First-principles data

r²SCAN+rVV10 run on bare W(110) slab, tetrakis(dimethylamido)hafnium adsorbed on a full inhibitor layer of butyltrihydroxysilane (bound by Si(nBu)(OH)3 → SiC4H11O3* + ½ H2; 5.4 per nm²), 1.48 nm² cell (remark: not checked against measurements) finished: molecular adsorption energy (negative if bound) = -0.58 eV
HSE06-D3(BJ)//r²SCAN+rVV10 run on hydroxylated monoclinic HfO2(-111), with 2.3 terminal OH and 2.3 bridging OH per nm², reaction [C6H5N]H* + Hf(NMe2)4 → [C6H5N]Hf(NMe2)3* + HNMe2 (Hf(NMe2)4 = tetrakis(dimethylamido)hafnium) at a full inhibitor layer of aniline (bound by aniline + OH* → C6H6N* + H2O; 4.6 per nm²), less one molecule per cell,, 1.31 nm² cell (remark: not checked against measurements; from a constrained structure, not a true saddle) finished: transition-state energy (relative to the separated reactants) = 3.24 eV, activation barrier (from the adsorbed state) = 4.05 eV
r²SCAN+rVV10 run on ruthenium (0001) surface with an ordered (2×2) oxygen adlayer in hcp hollows at 1/4 monolayer coverage, reaction O-[C3H9Si]* + Hf(NMe2)4 → O-Hf(NMe2)3* + [C3H9Si]NMe2 (Hf(NMe2)4 = tetrakis(dimethylamido)hafnium) at a full inhibitor layer of (dimethylamino)trimethylsilane (bound by SiMe3(NMe2) → SiC3H9* + C2H6N*; 1.1 per nm²), 1.76 nm² cell (remark: an unconfirmed saddle) finished: reacting Si-N distance at the transition state = 2.50 Å, reacting Hf-O distance at the transition state = 2.17 Å, reacting Si-O distance at the transition state = 1.69 Å, reacting Hf-N distance at the transition state = 2.16 Å
transition-state theory on r²SCAN+rVV10 run on SiOCH, modeled as methylated amorphous SiO2 with 2.8 Si-CH3 and 1.4 OH per nm², reaction Mo(PhEt)2 → Mo(PhEt)* + PhEt (Mo(PhEt)2 = bis(ethylbenzene)molybdenum), 1.45 nm² cell, gas at 10 Pa (remark: this method missed its lab check on sticking probabilities; a higher saddle may lie on the way; a lower path may exist; an approximate top, which may be no true saddle; one patch of a glass that a learned potential made; the saddle covers only part of the step; the saddle may be that of another motion; the slab may have a lower form) finished: log10 of the net rate per site in s⁻¹, ignoring competing reactions (150 °C) = -21.6, log10 of the net rate per site in s⁻¹, ignoring competing reactions (250 °C) = -16.8, log10 of the net rate per site in s⁻¹, ignoring competing reactions (350 °C) = -13.9, log10 of the net rate per site in s⁻¹, ignoring competing reactions (450 °C) = -12.0
transition-state theory on rev-vdW-DF2//r²SCAN+rVV10 run on bare TiN(100) surface, MoCl5 adsorbed on a full inhibitor layer of diethyl disulfide (bound by Et2S2 → 2 C2H5S*; 2.8 per nm²), 1.78 nm² cell, gas at 10 Pa (remark: not checked against measurements; its electronic state is in doubt; the adsorbed precursor is ionized, so this holds only at about one per cell; with estimated vibrations) finished: log10 of the equilibrium fractional coverage by the intact molecule, ignoring reactions (400 °C) = -5.1
transition-state theory on r²SCAN+rVV10 run on bare Cu(111) slab, triethylaluminium adsorbed on a full inhibitor layer of butanethiol (bound by BuSH → C4H9S* + ½ H2; 6.1 per nm²), 1.48 nm² cell, gas at 10 Pa (remark: not checked against measurements; with estimated vibrations) finished: log10 of the equilibrium fractional coverage by the intact molecule, ignoring reactions (250 °C) = -9.5